r2SCAN+rVV10 gives monoclinic MnMgCl4 [#10] (remark: doubtful) a mean electron effective mass of 2.00 m_e.
rVV10 predicts that monoclinic C7H4Cl2O [#4] (+1.5% equibiaxial strain in (001)) has a mean electron effective mass of 3.39 m_e.
hybrid DFT (HSE06) gives LiAgC2 [P-6m2] (-3% biaxial strain in the (0001) plane) a mean electron effective mass of 0.33 m_e.
hybrid DFT (HSE06) predicts that tetragonal Zn2SeO [#115] has a mean electron effective mass of 0.15 m_e.